DFT results

At the r2SCAN + spin-orbit coupling level, conduction-band electrons in Sc$_{2}$Se$_{3}$ (R$\bar{3}$, rhombohedral) (remark: The undoped crystal's own electrons and holes change the coefficient by 10 μV/K or more up to 10¹⁸ per cm³ at 900 K, and the second set's often at heavier doping and lower temperature too. Those values hang on the gap, and on giving electrons and holes the same relaxation time. r2SCAN usually makes a gap too narrow. HSE06 gives these bands a gap of 1.68 eV) shows an absolute Seebeck coefficient S(T = 600 K) at doping level N = 1e+18 cm⁻³ of -732 uV/K, an absolute Seebeck coefficient S(T = 600 K) at doping level N = 1e+19 cm⁻³ of -534 uV/K, an absolute Seebeck coefficient S(T = 600 K) at doping level N = 1e+20 cm⁻³ of -335 uV/K and an absolute Seebeck coefficient S(T = 600 K) at doping level N = 1e+21 cm⁻³ of -133 uV/K.

At the r2SCAN + spin-orbit coupling level, p-type carriers in monoclinic VLiO$_{3}$ (remark: The holes are so heavy that they may hop rather than move in bands, which the calculation assumes) shows an absolute Seebeck coefficient S(T = 600 K) at doping level N = 1e+18 cm⁻³ of 826 uV/K, an absolute Seebeck coefficient S(T = 600 K) at doping level N = 1e+19 cm⁻³ of 628 uV/K, an absolute Seebeck coefficient S(T = 600 K) at doping level N = 1e+20 cm⁻³ of 430 uV/K and an absolute Seebeck coefficient S(T = 600 K) at doping level N = 1e+21 cm⁻³ of 231 uV/K.

At the HSE06 + spin-orbit coupling level, p-type carriers in ordered Hf$_{0.5}$Ti$_{0.5}$Se$_{2}$ (P2/m, monoclinic) shows an absolute Seebeck coefficient S(T = 600 K) at doping level N = 1e+18 cm⁻³ of 146 uV/K, an absolute Seebeck coefficient S(T = 600 K) at doping level N = 1e+19 cm⁻³ of 248 uV/K, an absolute Seebeck coefficient S(T = 600 K) at doping level N = 1e+20 cm⁻³ of 139 uV/K and an absolute Seebeck coefficient S(T = 600 K) at doping level N = 1e+21 cm⁻³ of 50 uV/K.

At the hybrid DFT (HSE06) level, electrons in Tm(OH)2Cl (P21/m) shows an absolute Seebeck coefficient S(T = 600 K) at doping level N = 1e+18 cm⁻³ of -586 uV/K, an absolute Seebeck coefficient S(T = 600 K) at doping level N = 1e+19 cm⁻³ of -389 uV/K, an absolute Seebeck coefficient S(T = 600 K) at doping level N = 1e+20 cm⁻³ of -201 uV/K and an absolute Seebeck coefficient S(T = 600 K) at doping level N = 1e+21 cm⁻³ of -73 uV/K.